1. Li₂ZrF₆ [P3̄1m]: DFT (PBE) density 3.49 g/cm³, energy above competing phases -18 meV/atom, cohesive energy 5.24 eV/atom
2. Ge₂SbTe₂ [R3m]: r2SCAN+D4 density 6.06 g/cm³, energy above competing phases 47 meV/atom
3. RaBa3Nb2O9 [P3]: DFT (PBEsol) density 6.46 g/cm³
4. KRhHg3 [Pm-3m]: r2SCAN meta-GGA density 8.54 g/cm³, energy above competing phases 8 meV/atom, cohesive energy 1.74 eV/atom, states at Fermi level 0.28 per eV per atom
5. CaNi2Ga3 [Cmcm]: r2SCAN meta-GGA density 6.28 g/cm³, energy above competing phases -24 meV/atom, cohesive energy 3.83 eV/atom, states at Fermi level 0.48 per eV per atom
6. NaNb3O6 [P6322]: r2SCAN meta-GGA density 4.87 g/cm³, energy above competing phases 150 meV/atom, cohesive energy 6.30 eV/atom
7. FeCoPt2 [P4/mmm]: r2SCAN+rVV10 density 15.55 g/cm³, energy above competing phases 53 meV/atom, cohesive energy 5.77 eV/atom, states at Fermi level 0.63 per eV per atom
8. Ni₄CuAs₂ [Pnnm], no spin: r2SCAN meta-GGA density 8.37 g/cm³, cohesive energy 4.13 eV/atom, states at Fermi level 0.526 per eV per atom
9. Mn₁₂F₂₃ [Imm2]: r2SCAN+U+rVV10 density 3.92 g/cm³, energy above competing phases 48 meV/atom
10. LaIrGe [Pnma], no spin: r2SCAN meta-GGA density 10.93 g/cm³, cohesive energy 5.87 eV/atom, states at Fermi level 0.201 per eV per atom
11. Y₃Cu₂Zn₂P₅ [R3m]: r2SCAN meta-GGA density 5.07 g/cm³, energy above competing phases 1 meV/atom, cohesive energy 4.41 eV/atom, states at Fermi level 0.06 per eV per atom
12. BaSrF₄ [P6̄]: r2SCAN meta-GGA density 5.20 g/cm³, energy above competing phases 33 meV/atom, cohesive energy 5.40 eV/atom
13. Gd4O5F2 [R-3m]: r2SCAN meta-GGA density 8.08 g/cm³, energy above competing phases 21 meV/atom, cohesive energy 6.82 eV/atom
14. Y₂Rh₃PtSi₄ [P4/nmm]: r2SCAN meta-GGA density 8.00 g/cm³, energy above competing phases 2 meV/atom, cohesive energy 6.09 eV/atom, states at Fermi level 0.39 per eV per atom
15. NiAs-type CrS: r2SCAN+rVV10 density 4.43 g/cm³, cohesive energy 4.29 eV/atom, states at Fermi level 0.423 per eV per atom [measured: density = 4.85 g/cm³ (hexagonal); CrS (phase not stated): cohesive energy = 824 kJ/mol, or 4.27 eV per atom (heats of formation)]
16. Zr2TlN [P63/mmc]: r2SCAN meta-GGA density 9.40 g/cm³, energy above competing phases -27 meV/atom, cohesive energy 5.68 eV/atom, states at Fermi level 0.44 per eV per atom [measured: density = 9.6 g/cm³ (M2AX (211 MAX phase), theoretical density from lattice parameters)]